Within PBEsol, Br substituting for N in Al6C3N2 in R-3m (1 in 8) is found to have a substitutional energy of 4.98 eV. Within PBEsol, As substituting for S in Ti4C2SSe in P-6m2 (1 in 4) is found to have a substitutional energy of 1.76 eV. Within vdW-DF-C09, the point defect N_O (site 3 of 6) in triclinic Sc2ZnVO6 in #1 (site fraction 1/18) (remark: doubtful: it includes the strain energy of another functional's geometry) is found to have a substitutional energy of 3.15 eV. The point defect Sn_Ga in rhombohedral Sc2GaAl2N5 in #166 (site fraction 1/4) was studied in LDA (remark: doubtful: it includes the strain energy of another functional's geometry), where its substitutional energy equals 1.87 eV. Within r2SCAN, Sc substituting for Ca in Ca2SnO4 in Pbam (1 in 8) is found to have a substitutional energy of 0.48 eV. Within LDA, the point defect Sn_S (site 1 of 3) in orthorhombic germanium(IV) sulfide in #43 (site fraction 1/24) (remark: doubtful: it includes the strain energy of another functional's geometry) is found to have a substitutional energy of 1.31 eV. Within r2SCAN, Sr substituting for Ba in BaRh3Ge2 in P6/mmm (1 in 6) is found to have a substitutional energy of -0.22 eV. The point defect Ca_Ba (10-fold site) in orthorhombic Ba3Sn5 in #63 (site fraction 1/12) was studied in LDA (remark: doubtful: it includes the strain energy of another functional's geometry), where its substitutional energy equals 0.63 eV. Within GAM, the point defect Ge_Au in A15 Nb3Au (site fraction 1/8) (remark: doubtful: it includes the strain energy of another functional's geometry) is found to have a substitutional energy of -1.91 eV. Within PBEsol, the point defect Pb_Ga (site 2 of 2) in monoclinic Ga3Al4BN8 in #8 (site fraction 1/12) is found to have a substitutional energy of 5.07 eV. Within HSE06, Li substituting for Ni in Zr4FeNi in I422 (1 in 4) is found to have a substitutional energy of 2.32 eV. Hg substituting for Ag in Au6Ag2Zn3 in C2/m (1 in 6) was studied in r²SCAN-L (remark: doubtful: it includes the strain energy of another functional's geometry), where its substitutional energy equals 0.51 eV. The point defect Ag_Hg in orthorhombic TlHgAsS3 in #64 (site fraction 1/4) was studied in SevenNet-0 (machine-learned potential), where its substitutional energy equals 0.12 eV. The point defect Te_I in monoclinic antimony sulfide iodide in #12 (site fraction 1/12) was studied in SevenNet-0+D3(BJ) (machine-learned potential), where its substitutional energy equals 1.08 eV. Within PET-OMat-S (machine-learned potential), the point defect La_Ca in monoclinic BaSrCa2Pt in #10 (site fraction 1/12) is found to have a substitutional energy of -0.02 eV. The point defect Ir_Pt in cubic Pt2Al in #225 (site fraction 1/16) was studied in SCAN+rVV10 (remark: doubtful: it includes the strain energy of another functional's geometry), where its substitutional energy equals 1.21 eV.